1. rutile-type zirconium(IV) oxide: GGA-PBE lowest optical phonon at the zone centre (negative if imaginary) 116.2 cm⁻¹, mean electronic relative permittivity 5.092, long-wavelength refractive index (mean over directions) 2.256, birefringence (extraordinary less ordinary index) 0.145; vs experiment: ZrO2 (baddeleyite, P21/c): size of the birefringence = 0.07 (greatest minus least index); ZrO2 (cubic, Fm-3m): refractive index = 2.15 (gemstone cubic zirconia); ZrO2 (phase not stated): electronic permittivity = 4.8 (from refractive index squared)
2. YInGa<sub>2</sub>O<sub>6</sub> (space group P-3m1, no. 164): HSE computed smallest direct gap 3.844 eV
3. CoNi<sub>7</sub>Al<sub>8</sub> (space group Pmmm, no. 47), (001) in-plane biaxial strain of -1%: GGA-PBE magnetic moment 0.0 μB per atom
4. FePtPdNi (space group Pmmm, no. 47), at a pressure of 16 GPa: GGA-PBEsol magnetic moment 1.1 μB per atom
5. Zn2TeS (space group P4/mmm): MACE-MPA-0 (machine-learned potential) lowest optical phonon at the zone centre (negative if imaginary) -122.8 cm⁻¹
6. NiRu (space group P4/mmm, no. 123): rSCAN density of states within about 0.2 eV of the Fermi level 1.230 states/eV per atom, mean Fermi velocity 4.099 10⁵ m/s
7. Mg4Zn3O7 (space group R3m), at 2 GPa: CHGNet 0.3.0 (machine-learned potential) volume 10 Å³ per atom
8. NaBaZrBiO<sub>6</sub> (space group P4<sub>2</sub>/mmc, no. 131): GGA-PBE (remark: doubtful) electron effective mass 0.33 electron masses